First-principles data

## ordered In0.4Al0.6P0.4As0.6 [Cm], Be-for-Al substitution (Be_{Al}) (next to 1 As and 3 P), 1 of 15 replaced
EV93 results
calculated largest energy gap near the Fermi level: 1.794 eV
calculated occupied-unoccupied gap: 0.000 eV

## Na3TeF [Pm-3m]
HSE06 results
calculated largest energy gap near the Fermi level: 3.210 eV
calculated occupied-unoccupied gap: 3.210 eV